{"formula": "Ga3InO6", "sg": "P-1, no. 2", "xc": "r²SCAN", "Debye mean of the sound speeds [km/s]": 3.74, "highest sound speed in any direction [km/s]": 7.44, "lowest sound speed in any direction [km/s]": 2.73, "acoustic impedance of a polycrystal [MRayl]": 39.8, "least lattice thermal conductivity at 300 K by Cahill's model [W/(m K)]": 1.20}
{"formula": "AlMg8O32Sc15", "sg": "R-3m, no. 166", "xc": "r²SCAN", "Debye mean of the sound speeds [km/s]": 5.32, "highest sound speed in any direction [km/s]": 9.09, "lowest sound speed in any direction [km/s]": 4.09, "acoustic impedance of a polycrystal [MRayl]": 30.7, "least lattice thermal conductivity at 300 K by Cahill's model [W/(m K)]": 1.43}
{"formula": "Mo16Ni31Sn", "sg": "Fmm2, no. 42", "xc": "r²SCAN", "remark": "metallic, and in good metals electrons carry most of the heat", "Debye mean of the sound speeds [km/s]": 3.43, "highest sound speed in any direction [km/s]": 6.77, "lowest sound speed in any direction [km/s]": 2.18, "acoustic impedance of a polycrystal [MRayl]": 60.8, "least lattice thermal conductivity at 300 K by Cahill's model [W/(m K)]": 1.10}
{"formula": "Sr7MgRu8F48", "sg": "P1", "xc": "r²SCAN", "Debye mean of the sound speeds [km/s]": 2.19, "highest sound speed in any direction [km/s]": 4.49, "lowest sound speed in any direction [km/s]": 1.59, "acoustic impedance of a polycrystal [MRayl]": 16.3, "least lattice thermal conductivity at 300 K by Cahill's model [W/(m K)]": 0.71}
{"formula": "pyrite-type Se2Zn", "sg": "Pa-3, no. 205", "xc": "r2SCAN+rVV10", "Debye mean of the sound speeds [km/s]": 2.60, "highest sound speed in any direction [km/s]": 4.65, "lowest sound speed in any direction [km/s]": 1.88, "acoustic impedance of a polycrystal [MRayl]": 26.2, "least lattice thermal conductivity at 300 K by Cahill's model [W/(m K)]": 0.63}